Computed values

a-HfO2 slab with 6.7 surface OH per nm², reaction O-H* + LaCp3 → O-La(C5H5)2* + CpH (LaCp3 = tris(cyclopentadienyl)lanthanum) at a full inhibitor layer of butanethiol (bound by BuSH + OH* → C4H9S* + H2O; 3.3 per nm²), less one molecule per cell,, 1.19 nm² supercell, gas pressure 10 Pa by transition-state theory on r2SCAN+rVV10 (remark: not checked against measurements; one patch of a glass that a learned potential made; with estimated vibrations) => log₁₀ of the net reaction rate per surface site (s⁻¹) at 150 °C, side reactions ignored 2.5, log₁₀ of the net reaction rate per surface site (s⁻¹) at 250 °C, side reactions ignored 3.8, log₁₀ of the net reaction rate per surface site (s⁻¹) at 350 °C, side reactions ignored 3.3